r2SCAN on HSE06 geometries predicts that Au on Si's site next to Se on Si's site in diamond cubic Si (Fd-3m) (charge +2, spin 1/2, about Cs symmetry) has a total gold spin population of 0.17 electrons, a total selenium spin population of 0.01 electrons and a total silicon spin population of 0.83 electrons.